First-principles data

Compound	Space group	System	Theory	Remark	Result
isolated La atom dissolved in low-density a-SiO2	-	q = +2, E_F = E_g/2 above the VBM, average of the lowest-energy sites of all cells	HSE06 on r²SCAN geometries	not checked against measurements; the glass is a bond-switching model	solution energy (atomic La reference) -4.37 eV
AuAl2	Fm-3m	S in an interstitial position, ground-state site, S displaces host Au from its site, 4-fold Al coordination, ejected Au off the lattice, S from gaseous S2	r²SCAN+rVV10 on rescaled r²SCAN geometries	not checked against measurements; the lowest interstitial has a host atom off its site, which may take a high barrier to reach; in the undisturbed crystal it would dissolve less, bind to vacancies more strongly and perhaps move faster	dissolution energy neglecting zero-point vibrations 0.89 eV; E_sol incl. r2SCAN ZPE 0.90 eV
NbSi2	P6222	Mo on the Nb site	PBEsol on r²SCAN geometries	not checked against measurements	heat of solution of molybdenum (references: bulk Mo and bulk Nb) 0.36 eV
TiSi	Pnma	Sn on the Ti site	PBEsol on r²SCAN geometries	not checked against measurements	heat of solution of tin (references: bulk Sn and bulk Ti) 4.61 eV
an extra Ag atom in amorphous Ru50Zr50	-	relaxed from the largest voids, mean over sites	PBEsol on r²SCAN geometries	not checked against measurements; a learned potential made the glass	solution energy referenced to bulk Ag 0.34 eV; solution energy at the saddle point of the lowest-barrier hop, relative to bulk Ag 1.46 eV
NiSi	Pnma	Nb on the Si site	optB86b-vdW on r²SCAN geometries	not checked against measurements	heat of solution of niobium (references: bulk Nb and bulk Si) 1.82 eV
VN	P-6m2	Na on V's site, rich limits set by the pure elements or spontaneous vacancies, ignoring other compounds	r²SCAN	not checked against measurements; a structure wasn't relaxed in its final electronic state	solution energy of Na under V-rich conditions, relative to bulk Na 5.21 eV; solution energy of Na under N-rich conditions, relative to bulk Na 2.50 eV
zirconium interstitial in amorphous TaB2	-	largest-void insertion with ionic relaxation, mean of the per-site values	r²SCAN	not checked against measurements; a learned potential made the glass	solution energy referenced to bulk Zr -0.61 eV